PrK2Cl5 in Pnma | r2SCAN+rVV10 | hole effective mass along [100]: 1.6 mₑ | effective hole mass along the crystallographic c axis: 43 mₑ | hole mass along the b-axis: 49 mₑ
ZnCoTi2 in P4/mmm | r²SCAN | distance between the nearest titanium and cobalt atoms: 2.59 Å | distance between the nearest titanium and zinc atoms: 2.71 Å
Cs2NaFe(CN)6 in P21/c | r²SCAN | local magnetic moment on Fe: 0.87 μ_B
AlHgSr in Imm2 | r²SCAN | Bader volume averaged over Sr sites: 20.0 Å^3 | Bader volume averaged over Hg sites: 36.5 Å^3 | Bader volume averaged over Al sites: 22.2 Å^3
SmCoB5O10 in P21/c | HSE (remark: 4f levels left out) | calculated minimum direct band gap: 5.02 eV
AuSc3O in I4/mcm | r²SCAN | unscreened free-carrier plasma energy ħω_p: 2.17 eV | lowest of the three principal unscreened plasma energies: 2.01 eV | lowest plasmon energy ħω_pl: 8.78 eV | solar absorptance at zero transmittance: 53 % | visible light transmittance of a 10 nm film: 33 % | spectral width of the indefinite-permittivity range: 0.00 eV
Ba4BiAs2 in I-42d | r2SCAN+rVV10 | Bader volume averaged over Ba sites: 29.7 Å^3 | Bader volume averaged over Bi sites: 52.9 Å^3 | Bader volume averaged over As sites: 44.7 Å^3
TaHf3C2As2 in P3m1 | r²SCAN | density of states at the Fermi level with spin-orbit coupling: 0.38 per eV per atom
Nb4SrSe8 in C2/m | r2SCAN+rVV10 | volume per atom: 25 Å3/atom
LuLaBa3S6 in R-3c | r2SCAN+rVV10 | per-atom electron population of the occupied Ba(5p) states: 6.0 | DOS-weighted average of E − E_VBM over occupied Ba 5p states: -11.81 eV | per-atom electron population of the occupied La(5d) states: 1.8 | per-atom electron population of the occupied La(4f) states: 0.2 | DOS-weighted average of E − E_VBM over occupied La 4f states: -0.96 eV | per-atom electron population of the occupied Lu(5d) states: 2.0
C4H12AlN in P21/c | r2SCAN+rVV10 shifted to the HSE06 gap | long-wavelength index of refraction: 1.57 | high-frequency dielectric constant ε_∞: 2.47 | index of refraction n for 589 nm light: 1.59 | optical birefringence (λ → ∞): 0.003 | birefringence at 589 nm: 0.003 | Abbe value: 53
RhMg8 in I4/mmm | r²SCAN | real part of the dielectric function at 633 nm: -20 | imaginary relative permittivity (2nk) at 633 nm: 27
ordered Sn0.5Ge0.5Se in Pmc21 | r²SCAN | r2SCAN-calculated gap in the absence of spin-orbit effects: 1.01 eV
Re2ScBa4O12 in R-3m | r²SCAN | density of states at the Fermi level with spin-orbit coupling: 0.31 per eV per atom
ordered AgTe0.5Se0.5S in Cmc21 | r2SCAN+rVV10 | energy offset between the first and second valence bands: 0.00 eV
La2MgAg in P4/mmm | r²SCAN | spectral width of the indefinite-permittivity range: 0.00 eV | interband ε_2 averaged over 800–2500 nm: 34
Ga4Zn3Ca2Ge in P-4m2 | r²SCAN | calcium 3d density of states at the Fermi energy per eV per calcium atom: 0.22 | zinc 3d density of states at the Fermi energy per eV per zinc atom: 0.009 | gallium 4s density of states at the Fermi energy per eV per gallium atom: 0.028 | gallium 4p density of states at the Fermi energy per eV per gallium atom: 0.25 | germanium 4s density of states at the Fermi energy per eV per germanium atom: 0.061 | germanium 4p density of states at the Fermi energy per eV per germanium atom: 0.16
Sc5TlS8 in C2/m | r²SCAN | energy above the ground-state hull: 15 meV per atom | atomisation energy per atom: 5.29 eV per atom | ρ: 3.61 g/cm3 | energy of formation including the spin-orbit interaction: -2.001 eV per atom
C7H9N in C2/c | r2SCAN with spin–orbit coupling | r2SCAN band gap with spin-orbit coupling: 3.87 eV
NpCoCa2O6 in P21/c | r2SCAN+U | VBM offset between the two spin channels: 0.05 eV | opposite-spin CBM relative to the overall CBM: 0.20 eV
VO2 in I4/m | r2SCAN+U | electric field gradient V_zz at V: 3.30 ×10²¹ V/m² | asymmetry parameter η of the V EFG tensor: 0.15 | unsigned quadrupole coupling constant (QCC) of V: 4.15 MHz | highest NQR transition frequency for V: 0.888 MHz
RuGdO3 perovskite | r²SCAN | electron effective mass for density of states calculations: 5.2 mₑ | N_c at room temperature: 3e+20 per cm³ | spacing of the two lowest conduction bands in the spin channel of the CBM: 0.01 eV | hole mass: 2.4 mₑ | m_h* (DOS): 7.8 mₑ | valence-band effective DOS at room temperature: 5.4e+20 per cm³
Ag3AsF6Cl2 in C2/m | r²SCAN | calculated VBM–CBM gap: 2.2 eV
AgPd2Ca3 in Cmmm | r²SCAN | volume per atom: 23 Å3/atom